According to HSE06 hybrid DFT, Sc6Ru4FeCo [P4/mmm] (+1% uniaxial strain along [100]) (remark: doubtful: the cell isn't fully relaxed) has an electronic density of states near the Fermi level (within about 0.4 eV) of 0.414 states/eV per atom, a spin polarization P close to the Fermi level of -13.50 %, a largest local spin magnetic moment μ_spin of 3.162 Bohr magnetons, an elastic strain energy of -0.966 meV per atom and an applied uniaxial stress (σ > 0 for tension) of 2.972 GPa.
At the MS1 level, HgMn6Se7 [I-4m2] shows a magnetization M of 2.14 μ_B/atom.
According to vdW-DF2, C30H36Br2N2O4 [P-1] (at 0.5 GPa) has a me* of 3.75 m_0.
According to r2SCAN meta-GGA, VFe4AlSi2 [R3m] (-1.6% uniaxial strain along [0001]) has an average transverse strain of 0.407 %.
At the HSE06 hybrid DFT level, YLuCr2O8 [I-4m2] (↑↓↑↓ spin stacking of (001) planes) shows a magnetization M of 0.00 μ_B/atom.
At the HSEsol level, NiCuAl [Imma] (at 3 GPa) shows a calculated band-gap energy of 0.00 eV.
At the MACE-MPA-0 (machine-learned potential) level, Ta2MnFeIr2Al2 [P-4m2] shows a stiffness matrix element C44 of 127.6 GPa, a Hill-averaged Poisson ratio of 0.331, a longitudinal wave velocity of the polycrystalline aggregate of 5.167 km/s, a polycrystalline shear wave velocity of 2.598 km/s and a θD^el of 358.6 K.
According to DFT (PBEsol), Nb3TaMo4 [P4/mmm] has a stiffness matrix element C33 of 407.3 GPa, a stiffness matrix element C44 of 65.53 GPa, a Hill-averaged Poisson ratio of 0.335, a longitudinal wave velocity of the polycrystalline aggregate of 5.730 km/s, a polycrystalline shear wave velocity of 2.851 km/s and a θD^el of 375.6 K.
At the r2SCAN+D3(BJ)-ATM level, Cs2CaZn2S4 [C2/m] (+2% uniaxial strain along [010], other dimensions held) shows an elastic strain energy of 2.258 meV per atom and an applied uniaxial stress (σ > 0 for tension) of 1.349 GPa.
According to PET-OMat-S (machine-learned potential), Ni3AuInBi [P-6m2] (remark: without LO-TO splitting) has a highest-frequency Γ mode without LO–TO splitting of 176 cm^-1.
According to MACE-MPA-0 (machine-learned potential), TiV2MoO6 [R3] (remark: doubtful: it relaxed to a cell whose proportions differ from the given one's by over 8%) has a bulk modulus of 186 GPa.
At the DFT (PBEsol) level, InP shows a me* of 0.05 m_0. Experiment gives it an electron mass of 0.077 m_e (zincblende, 300 K).
At the r2SCAN meta-GGA level, WMo2Si2C5 [P3m1] shows an electronic density of states near the Fermi level (within about 0.2 eV) of 0.491 states/eV per atom.
At the r2SCAN meta-GGA level, SrCaCuP2 [Cmc21] shows a D_calc of 3.714 g/cm^3, a mean nearest-neighbour distance of 2.601 Å, an a-axis length of 4.127 Å, a unit-cell edge length b of 15.77 Å, a unit-cell edge length c of 6.958 Å and a mean bond length between the Cu site and its 4 nearest neighbours of 2.443 Å.
At the DFT (PBEsol) level, TaNi7 [Fm-3m] (-1.5% uniaxial strain along [110]) (remark: doubtful) shows a spin polarization P close to the Fermi level of -16.08 % and a largest local spin magnetic moment μ_spin of 0.214 Bohr magnetons.
According to HSEsol, Na3ReO4 [Imm2] has a calculated Eg (direct) of 3.134 eV and a direction-averaged hole mass mh (harmonic mean) of 1.917 m_0.